DFT results

CaInBr$_{3}$, slab cut parallel to the (010) plane, approximately 14 Å thick, with Li on the outermost In sites | DFT (LDA) | ionization energy 6.25 eV
BaZrF6 (Cmme), (110) surface, 12.6 Å film | r2SCAN+D3(BJ)-ATM | ionization energy 8.83 eV